Simulation summary

At the r2SCAN+D3(BJ) level, YScV2O8 (I-4) (remark: doubtful) shows a hole conductivity effective mass (directional harmonic mean) of 1.960 m0.
At the PBEsol level, CsTaOBrCl3 (P1) (remark: doubtful) shows a hole conductivity effective mass (directional harmonic mean) of 1.790 m0.
At the r2SCAN level, Na2YScS4 (sodium yttrium scandium sulfide) (P-3m1) (remark: doubtful) shows a hole conductivity effective mass (directional harmonic mean) of 0.766 m0.
According to LDA, Al5P2As2Sb (I-4m2) has a hole conductivity effective mass (directional harmonic mean) of 0.391 m0.